We ran DFT (r2SCAN) on missing O atom near the interface of amorphous Al2O3 with amorphous InGa3Zn2O8 (1.7 Å into the amorphous InGa3Zn2O8 from interface 2, total charge +1, reaction: H in the O vacancy → the vacancy + H on a nearby anion) (remark: one path at one site in one model; an end point may not be fully relaxed; the path dips below its end; not checked against measurements) and found that its energy of the transition state relative to the final state is 1.46 eV and its reaction energy ΔE_r (E_FS − E_IS) is 0.23 eV.
We ran r2SCAN+rVV10 on a wurtzite GaN(0001) capacitor with Zr-terminated ZrB2(0001) electrodes under short-circuit boundary conditions (8 cation planes thick, AlB2-type ZrB2 strained to fit the film, abrupt single-domain model, at the interface that the polarization points toward) (remark: not checked against measurements; the film reconstructed here) and found that its areal density of N(film)–Zr(electrode) contacts is 34.2 per nm², its shortest N(film)–Zr(electrode) distance is 2.40 Å, its mean contact distance between the film's nitrogen and the electrode's zirconium atoms is 2.41 Å, its areal density of Ga(film)–Zr(electrode) contacts is 34.2 per nm², its shortest Ga(film)–Zr(electrode) distance is 3.13 Å and its mean contact distance between the film's gallium and the electrode's zirconium atoms is 3.14 Å.
We ran binary-encounter-Bethe (BEB) theory on Hartree-Fock orbitals with an ωB97M-V threshold on gaseous Mg(EtCp)2 (name: bis(ethylcyclopentadienyl)magnesium) (remark: not checked against measurements) and found that its Maxwellian-averaged ionization rate coefficient at an electron temperature of 2 eV is 1.6e-15 m³/s, its Maxwellian-averaged ionization rate coefficient at an electron temperature of 3 eV is 9.9e-15 m³/s, its Maxwellian-averaged ionization rate coefficient at an electron temperature of 5 eV is 5.3e-14 m³/s and its Maxwellian-averaged ionization rate coefficient at an electron temperature of 10 eV is 2.5e-13 m³/s.
We ran RPBE ΔSCF on r2SCAN+rVV10 geometries on a surface Ru atom (bonded to 6 Al and 4 Ru, and to C and O of the adsorbate; 0.1 Å above the adsorbate-free surface's top heavy atom; one of 3 alike) beside intact adsorbed tricarbonyl(2,3-dimethylbutadiene)ruthenium on RuAl(110) (clean surface) (adsorption density 1.00 nm⁻²) (remark: its lab check passed, but had no case like this; its calibration, in a metal, may not carry over; at best metastable, as a reacted form is lower) and found that its Ru 3d5/2 BE (vs. E_F, one-point calibration to experiment) is 278.96 eV.
We ran DFT (r2SCAN) on a Zn atom (bonded to 4 O; 3.49 Å from the defect) at an O vacancy holding one H (charge +1; as H on metal; the missing O was bonded to 2 Ga and 1 Zn; nearest metals Ga at 1.7 Å, Zn at 1.8 Å, Ga at 2.1 Å, Zn at 3.6 Å and In at 3.6 Å) in a-InGaZnO4 obtained at a quenching rate of 3 K ps⁻¹ (remark: not checked against measurements; a learned potential made the glass; includes a lasting rearrangement of the glass; without the cell's charged background, about 0.2 eV higher per unit of positive charge; with the core hole its sign may differ) and found that its initial-state Zn 1s core-level binding energy shift relative to the Zn average in the defect-free film is 0.02 eV and its Zn 1s binding energy shift in the initial-state approximation, relative to the same atom without the defect is -0.12 eV.
We ran DFT (r2SCAN) on the O-site Cl dopant in amorphous InGaZnO (In/Ga/Zn = 2/1/1) (site: O, original neighbors: Ga 1.86 Å, Ga 1.88 Å, Zn 2.10 Å, In 2.14 Å) (remark: a learned potential made the glass; not checked against measurements; one site in one model) and found that its O-vacancy filling reaction energy vs. ½Cl2 (q_empty = 0, q_filled = +1, E_F at CBM, favorable below zero) is -1.74 eV and its O-vacancy filling reaction energy vs. ½Cl2 (q_empty = +2, q_filled = +1, E_F at CBM, favorable below zero) is -1.49 eV.
When one impact of a neutral 15 eV He atom on uncovered W(100) substrate (incident along the normal, on a line that passes 1.29 Å from W at the top and 1.64 Å from W at the top, slab at 0 K, at the moment of the greatest force on the projectile) is calculated with RPBE on r2SCAN geometries (remark: not checked against measurements; one trajectory, not a mean), the PE vs. resting slab + distant projectile is 11.91 eV.
We ran scalar-relativistic Hartree-Fock on a pair of neutral Sr and Pd atoms in vacuum (spin-polarized (unrestricted), lowest state found) (remark: unlike r2SCAN's) and found that its N_α − N_β at R = 0.35 Å is 2, its N_α − N_β at R = 0.5 Å is 2 and its N_α − N_β at R = 0.7 Å is 0.00.